Simulation summary

Formula	Symmetry	System	observed	Theory	Remark	Result
Cd2HgS3	No. 119	ε_biax = +2% in the (001) plane, all other strains zero	-	r2SCAN	-	minimum optical phonon frequency ω_min at the Γ point (imaginary modes negative) 31.86 cm⁻¹
Zr2WSiO8	No. 160	+1.5% strain applied along the [0001] axis	-	r2SCAN	-	mean transverse strain ε_trans -0.691 %
ZrTi2O6	No. 5	-	-	CHGNet 0.3.0 (machine-learned potential)	-	volume per atom 21.8 A^3/atom
Bi2Mn2O3Se2	No. 139	+3% [100] uniaxial strain, lateral dimensions fixed	-	HSE06	not the ground state	net spin moment 1.11 μ_B/atom
Ge2Sc2Te5	No. 164	P-3m1-ordered, unlike-pair fraction 0%	-	optB88-vdW	-	electronic DOS in a window of about ±0.4 eV centered on the Fermi energy 0.525 states/eV per atom
CoCuAl2	No. 123	+0.75% strain applied along the [100] axis	-	PBE	-	net spin moment 0.12 μ_B/atom
BiRuO3	R3c	-	-	SevenNet-l3i5 (machine-learned potential)	-	volume per atom 12.8 A^3/atom
BiSb3SeTe5	No. 8	biaxially strained by +1.2% in the (100) plane	-	PBE+D3(BJ)	-	volume per atom 31.4 A^3/atom
MnV2O6	No. 12	under an applied pressure of 16 GPa	-	r2SCAN	-	net spin moment 0.56 μ_B/atom
cubic double perovskite Sr2ZnWO6	-	-	-	PBEsol	-	electron effective mass m* 1.60 m_0
Bi4AsO4I	C2/m	+1.5% uniaxial strain along [001]	-	r2SCAN	-	volume per atom 20.5 A^3/atom
TiO2	P42/nmc	on the lattice of HfO2	-	PBEsol	-	mean NN distance 1.945 Å; mean Ti-site bond distance (CN = 4) 1.945 Å
MgCo2O3	No. 156	under an applied pressure of 16 GPa	-	PBE	-	volume per atom 10.6 A^3/atom
In6GaP5As2	No. 107	biaxially strained by +1.6% in the (001) plane	-	PET-OMat-S (machine-learned potential)	-	elastic strain energy 4.479 meV atom⁻¹; mean in-plane stress (negative in compression) 2.011 GPa
NiCu2	Fm-3m	-	-	PBE	-	volume per atom 13.8 A^3/atom
BaPbN2C2S2Cl2	Pm	-2.4% uniaxial strain along [010], other dimensions held	-	WC	doubtful	hole conductivity effective mass (directional harmonic mean) 0.861 m_0
Mg4Zr2SiGeN8	No. 1	-	-	SevenNet-l3i5 (machine-learned potential)	-	volume per atom 13.1 A^3/atom
2H-AlN	-	biaxially strained by +1.2% in the (0001) plane	unstrained AlN (P63mc): electronic permittivity 4.6	r2SCAN	-	minimum optical phonon frequency ω_min at the Γ point (imaginary modes negative) 253.4 cm⁻¹; mean high-frequency relative permittivity 4.229
La2MnSi3	No. 191	-	-	PBE	-	net spin moment 0.00 μ_B/atom
Li3CrS4	P-43m	-	-	BLYP	-	C44 3.46 GPa; maximum site-projected spin moment 1.098 μB; ν_VRH 0.273
Ge-IV	-	biaxially strained by -1% in the (111) plane	-	Tersoff (force field)	-	elastic strain energy 1.778 meV atom⁻¹; mean in-plane stress (negative in compression) -1.367 GPa
CdMn5Te6	No. 12	-	-	MACE-MPA-0 (machine-learned potential)	doubtful: it relaxed to a cell whose proportions differ from the given one's by over 8%	shear modulus (VRH average) 15.08 GPa; Young's modulus (Voigt–Reuss–Hill average) 40.46 GPa
K2NaNb3O9	No. 156	-	-	MACE-MPA-0+D3(BJ) (machine-learned potential)	-	volume per atom 13.2 A^3/atom
MnZrO3	R3c	-	-	PBE	not the ground state	maximum site-projected spin moment 4.488 μB
SnSiC2	P3m1	-0.75% biaxial strain in the (0001) plane	-	MACE-MPA-0 (machine-learned potential)	-	minimum optical phonon frequency ω_min at the Γ point (imaginary modes negative) 161.8 cm⁻¹
Sr2HfTiO6	No. 25	+1% strain applied along the [010] axis	-	PBE	doubtful	hole conductivity effective mass (directional harmonic mean) 1.325 m_0
W2C	No. 162	biaxially strained by -1.5% in the (0001) plane	unstrained W2C (hexagonal): band gap 0 eV (a metal, no gap)	optB86b-vdW	-	calculated Eg 0.00 eV
ordered W0.5Mo0.5S2	-	free-standing 2D crystal, isotropic in-plane strain of +1%	-	PBE0@PBE	-	E_vac − E_VBM 6.34 eV
ordered SnSe0.5Te0.5	No. 123	-	-	LDA	-	volume per atom 28.2 A^3/atom
Hf2ZrWN4	No. 65	-	-	PET-OMat-S (machine-learned potential)	-	volume per atom 11.4 A^3/atom
FeCo2Ni	No. 123	-	-	PET-OMat-S (machine-learned potential)	-	shear modulus (VRH average) 82.69 GPa; Young's modulus (Voigt–Reuss–Hill average) 214.1 GPa; C11 235.9 GPa; C12 150.4 GPa; C13 144.3 GPa; C33 216.8 GPa
PbP	No. 12	-	-	rVV10	-	mean Pb-site bond distance (CN = 4) 3.182 Å